DFT results

PtAl in P213, vacant platinum site
functional: RPBE + dilute-defect thermodynamics
remark: the same calculation in r2SCAN missed its lab check on diffusion in compounds
effective formation energy at 300 °C in the stoichiometric crystal: 1.41 eV
Arrhenius formation energy at 300 °C in Al-rich material (0.2 at.% excess Al): 0.33 eV
Arrhenius formation energy at 300 °C in Pt-rich material (0.2 at.% excess Pt): 2.11 eV

Al3Hf in I4/mmm, Hf on Al's site, site of multiplicity 4 and symmetry -4m2, D022 structure
functional: PBEsol + dilute-defect thermodynamics
remark: not checked against measurements
effective formation energy at 300 °C in the stoichiometric crystal: 1.51 eV
Arrhenius formation energy at 300 °C in Al-rich material (0.2 at.% excess Al): 3.44 eV
Arrhenius formation energy at 300 °C in Hf-rich material (0.2 at.% excess Hf): 0.45 eV

HfAl in Cmcm, Hf on Al's site paired with interstitial Al, lowest such form found
functional: RPBE + dilute-defect thermodynamics
remark: not checked against measurements
effective formation energy at 300 °C in the stoichiometric crystal: 3.71 eV
Arrhenius formation energy at 300 °C in Al-rich material (0.2 at.% excess Al): 4.31 eV
Arrhenius formation energy at 300 °C in Hf-rich material (0.2 at.% excess Hf): 3.12 eV

Pd2Al3 in P-3m1, vacant aluminum site, site of multiplicity 1 and symmetry -3m.
functional: RPBE + dilute-defect thermodynamics
remark: the same calculation in r2SCAN missed its lab check on diffusion in compounds
effective formation energy at 300 °C in the stoichiometric crystal: 1.69 eV
Arrhenius formation energy at 300 °C in Al-rich material (0.2 at.% excess Al): 1.89 eV
Arrhenius formation energy at 300 °C in Pd-rich material (0.2 at.% excess Pd): 1.35 eV